First-principles data

[HSE06 hybrid DFT] LiSrP in P63/mmc, (11-20) surface, 6.5 Å film: electron affinity (EA) = 2.67 eV